Computed values

MS-B86bl predicts that a neutral missing W atom (v_W) in AgPt6W [P4/mmm] (32-atom cell) has a density of states within about 0.4 eV of the Fermi level of 0.771 states/eV per atom.

PET-MAD-S 1.6 (machine-learned potential) predicts that Mg3Au2Zn2 [Cmmm] has a shear modulus (Hill average) of 30.46 GPa, a Young's modulus (Hill average) of 80.65 GPa, a Poisson's ratio (Hill average) of 0.324, a longitudinal speed of sound in a polycrystal of 3.754 km/s, a transverse speed of sound in a polycrystal of 1.917 km/s and an elastic Debye temperature of 248.2 K.

r2SCAN+rVV10 gives Mn substituting for Hg in zinc-blende HgSe [F-43m] (1 in 16) a substitution energy of -1.34 eV.

DFT-r2SCAN predicts that a neutral missing Rh atom (v_Rh) in RhCdF6 [R-3] (32-atom cell) has a net spin moment of the cell of 7 μB and a largest spin moment on one atom of 0.893 μB.

optB88-vdW predicts that MoZr2B6 [P6/mmm] has a density of states within about 0.4 eV of the Fermi level of 0.372 states/eV per atom.

DFT-HSE06 predicts that a substitutional O impurity at the F site (O_F) in PdSrF6 [R-3] (1 in 24) has a calculated gap between filled and empty levels of 3.389 eV, a net spin moment of the cell of 1 μB and a largest spin moment on one atom of 0.822 μB.

AM05 predicts that Pd9PtNb2 [P4/mmm] has a density of states within about 0.4 eV of the Fermi level of 0.533 states/eV per atom.

MS0 gives a (100) slab of AlCuPd2 [I4/mmm] (12.0 Å film) (remark: doubtful) a density of states within about 0.2 eV of the Fermi level of 0.315 states/eV per atom.

DFT-PBEsol gives Ir2HfSc [I4/mmm] a density of states within about 0.2 eV of the Fermi level of 0.476 states/eV per atom, a mean Fermi velocity of 5.519 10⁵ m/s, a shear modulus (Hill average) of 73.70 GPa, a Young's modulus (Hill average) of 197.2 GPa, an elastic constant C11 of 285.3 GPa and an elastic constant C12 of 139.6 GPa.

DFT (LDA) predicts that a substitutional Hg impurity at the Ag site (Hg_Ag) in Ag2GeSTe2 [Cm] (1 in 12) (remark: doubtful: it includes the strain energy of another functional's geometry) has a substitution energy of -0.08 eV.

HSE03 gives LaCu7O12 [Im-3] a density of states within about 0.4 eV of the Fermi level of 0.270 states/eV per atom.

DFT-r2SCAN gives the (100) surface of MoIr2Co [I4/mmm] (3.8 Å film) a mean distance to the nearest neighbour of 2.562 Å, a distance between the film's outermost nuclei of 1.821 Å and a shortest distance between two atoms of 2.561 Å.

MS-PBEl gives Se substituting for Br in a sheet of ScBr3 (16.7% Se) an electron affinity of 5.86 eV.

DFT-r2SCAN predicts that Sr substituting for Ba in BaPt2Zn2 [I4/mmm] (1 in 5) has a density of states within about 0.4 eV of the Fermi level of 0.343 states/eV per atom.

DFT-r2SCAN predicts that MoV3B4 [Pm] has a formation energy of -0.82 eV/atom.

DFT-HSE06 predicts that NiPt2Ta [Pmmn] (remark: doubtful: it includes the strain energy of another functional's geometry) has a formation energy of -0.77 eV/atom.

HISS predicts that Sn11InO6F6Br6 [P1] has a calculated gap between filled and empty levels of 1.514 eV and a largest spin moment on one atom of 0.268 μB.

DFT (LDA) gives a (10-10) slab of RuSc6P2 [P-62m] (6.2 Å film) a calculated band gap of 0.00 eV.

DFT-r2SCAN predicts that a (110) slab of Al3Zr2 [P4/m] (4.7 Å film) has a density of states within about 0.2 eV of the Fermi level of 0.979 states/eV per atom.

When undoped MgTiO3 (R-3) is measured, the band gap is 3.7 eV (298 K). DFT-HSE06 predicts that Br substituting for O in geikielite (MgTiO3) [R-3] (1 in 24) has a calculated widest gap near the Fermi level of 2.864 eV, a calculated gap between filled and empty levels of 1.999 eV, a net spin moment of the cell of 1 μB and a largest spin moment on one atom of 0.406 μB.

DFT-r2SCAN gives PdBaGe2 [R-3m] a formation energy of -0.67 eV/atom.

r2SCAN+SOC gives a (001) slab of TiHfGe [I4/mmm] (22.1 Å film) a work function of 3.31 eV.

DFT-HSE06 predicts that a substitutional Ta impurity at the Ti site (Ta_Ti) in TiCrAgS4 [I212121] (1 in 4) (remark: doubtful: the moment doesn't fit the electron count, so bands are partly filled on this k-mesh) has a calculated gap between filled and empty levels of 0.000 eV, a net spin moment of the cell of 11.5 μB and a largest spin moment on one atom of 3.055 μB.

DFT-HSE06 predicts that a (11-20) slab of InPdPtLa [P-6m2] (4.6 Å film) (remark: doubtful: it includes the strain energy of another functional's geometry) has a surface energy of 1.04 J/m2.